Computed values

Within transition-state theory on RPBE with r2SCAN+rVV10's prefactor, a single Cr adatom at an A step (with a square microfacet) of Au(111) (remark: the same calculation in r2SCAN+rVV10 missed its lab check on barriers; the prefactor is assumed, and may be tenfold off; only a scale, as the barrier is under 3 kT) is found to have a rate per path of descending the step by exchange (25 °C) of 2.9e+11 s⁻¹, a rate per path of descending the step by exchange (100 °C) of 3.8e+11 s⁻¹, a rate per path of descending the step by exchange (250 °C) of 5.3e+11 s⁻¹ and a rate per path of descending the step by exchange (400 °C) of 6.4e+11 s⁻¹.